Simulation summary

Within ωB97M-V//ωB97X-D3(BJ), gaseous BiBr2 (name: bismuth dibromide) is found to have a Bi 6p character of the orbital vacated on vertical ionization of 77 %, a Br 4p character of the orbital vacated on vertical ionization of 20 % and a √⟨r²⟩ of the orbital emptied upon vertical ionization of 2.0 Å. Within ωB97M-V//ωB97X-D3(BJ), gaseous BiO (name: bismuth monoxide) is found to have a Bi 6p character of the orbital vacated on vertical ionization of 77 %, an O 2p character of the orbital vacated on vertical ionization of 21 % and a √⟨r²⟩ of the orbital emptied upon vertical ionization of 1.8 Å. Within ωB97M-V//ωB97X-D3(BJ), gaseous Bi(SH) (name: (sulfanyl)bismuth) is found to have a Bi 6p character of the orbital vacated on vertical ionization of 80 %, a S 3p character of the orbital vacated on vertical ionization of 19 % and a √⟨r²⟩ of the orbital emptied upon vertical ionization of 1.9 Å.